First-principles data

monoclinic C2N5Ti7 (No. 12) (at 8 GPa) was studied in DFT (PBEsol), where its volume equals 9.2 Å³/atom.
tetragonal Ir3MoTi4 (No. 139) was studied in vdW-DF-cx, where its lowest optical phonon at the zone centre (negative if imaginary) equals 102.1 cm⁻¹.
Within LDA (VWN), tetragonal Ca2H4Pd (No. 139) is found to have a calculated band gap of 0.40 eV.
Within PBEsol+DMFT, cubic K3MoSe4 (No. 217) is found to have a calculated band gap of 0.00 eV.
Within DFT (PBEsol), tetragonal Al4As4GaSb (No. 119) is found to have a lowest optical phonon at the zone centre (negative if imaginary) of 55.89 cm⁻¹.
trigonal SSe3TaW (No. 164) (at 8 GPa) was studied in r²SCAN+D3(BJ)-ATM+SOC, where its volume equals 18.5 Å³/atom.
Within Stillinger-Weber (force field), monoclinic Hg4SSeTe2 (No. 5) is found to have an energy relative to the I-42m order of -5.285 meV/atom.
Y6Ag4AlGa (C2/m) (+0.8% biaxial strain in the (010) plane) was studied in PET-MAD-S 1.6 (machine-learned potential), where its volume equals 24.0 Å³/atom.
tetragonal AlIrO4 (No. 113) was studied in DFT (r2SCAN), where its volume equals 9.8 Å³/atom.
tetragonal Cu3Fe6Ni2Pd (No. 123) (-1.5% biaxial strain in the (001) plane) was studied in HISS, where its calculated band gap equals 0.00 eV.
orthorhombic BrI2Na3 (No. 44) was studied in PET-OMAD-S (machine-learned potential) (remark: without LO-TO splitting), where its highest zone-center phonon frequency equals 168 cm-1.
Within SG4, rhombohedral AlNi2PtSc4 (No. 166) (-1% biaxial strain in the (0001) plane) is found to have a volume of 16.7 Å³/atom.
tetragonal Al3Cu3Se8Si (No. 81) was studied in DFT (PBEsol), where its formation energy equals -0.56 eV/atom.
monoclinic Pt3S8Sn (No. 12) (+2.4% biaxial strain in the (100) plane) was studied in r²SCAN+rVV10, where its longest distance from Pt to its first shell of neighbours equals 2.421 Å and its strain normal to the (100) plane equals -4.223 %.
Within DFT (r2SCAN), TiRuO3 (R-3m) is found to have a density of states within about 0.2 eV of the Fermi level of 0.583 states/eV per atom and a largest spin moment on one atom of 0.000 μB.
Within r²SCAN+SOC, orthorhombic AsAu3BaGe4Sr (No. 25) is found to have a formation energy of -0.49 eV/atom.
Within hybrid DFT (HSE06), cubic NbNi5 (No. 216) (at 6 GPa) is found to have a calculated band gap of 0.00 eV.
monoclinic C2Mo3N2Ti5 (No. 5) was studied in PET-MAD-S 1.6 (machine-learned potential), where its volume equals 12.6 Å³/atom.
Within B3LYP, tetragonal MgPb4SeTe4 (No. 139) (on the lattice of Pb4CdSeTe4) is found to have a calculated band gap of 1.87 eV.
Within PET-OMat-S (machine-learned potential), triclinic Al4As2Bi (No. 1) is found to have a volume of 23.5 Å³/atom.
tetragonal AuCu2GaSe4 (No. 121) (+2% biaxial strain in the (100) plane, other dimensions held) was studied in PET-OMat-S (machine-learned potential), where its energy relative to the unstrained cell equals 7.240 meV/atom and its mean in-plane stress, positive in tension equals 2.419 GPa.
Within hybrid DFT (HSE06), trigonal Mg2S2SnTe (No. 156) (remark: doubtful: it includes the strain energy of another functional's geometry) is found to have a formation energy of -0.93 eV/atom.
rhombohedral Br2CsF4Rb (No. 166) was studied in DFT (PBEsol), where its volume equals 22.0 Å³/atom.
orthorhombic RhTaTi2 (No. 40) was studied in DFT-LDA (remark: doubtful: it includes the strain energy of another functional's geometry), where its formation energy equals -0.41 eV/atom.
trigonal F6Mg2Pb (No. 162) was studied in PET-MAD-S 1.6 (machine-learned potential), where its elastic constant C44 equals 49.16 GPa, its Poisson's ratio (Hill average) equals 0.281, its longitudinal speed of sound in a polycrystal equals 5.082 km/s, its transverse speed of sound in a polycrystal equals 2.802 km/s and its elastic Debye temperature equals 385.7 K.
tetragonal ReTa4 (No. 87) (at 10 GPa) was studied in DFT (r2SCAN), where its density of states within about 0.2 eV of the Fermi level equals 0.733 states/eV per atom.
orthorhombic Co2FeTi2 (No. 71) (-1% uniaxial strain along [001]) was studied in EAM (force field), where its energy relative to the unstrained cell equals 0.627 meV/atom and its uniaxial stress, positive in tension equals -1.407 GPa.
Within PET-MAD-S 1.6 (machine-learned potential), La4In3 (R-3) is found to have a formation energy of -0.55 eV/atom.
Within hybrid DFT (HSE06), ZnTe (zinc telluride) (+3.38% shear strain between [110] and [001]) is found to have a mean distance to the nearest neighbour of 2.646 Å, a shortest distance from Te to its first shell of neighbours of 2.646 Å and a longest distance from Te to its first shell of neighbours of 2.677 Å.
tetragonal Fe2InTi (No. 123) (spins up-down-up-down) was studied in WC, where its net magnetic moment equals 0.00 μB/atom.
tetragonal MnPtZn2 (No. 139) (at 3 GPa) was studied in OFR2, where its density of states within about 0.2 eV of the Fermi level equals 0.254 states/eV per atom, its mean Fermi velocity equals 7.751 10⁵ m/s, its spin polarisation near the Fermi level equals -9.09 % and its largest spin moment on one atom equals 3.596 μB.
Within WC, monoclinic CdMgO4Zn2 (No. 6) is found to have a mean electron effective mass of 0.17 m_e.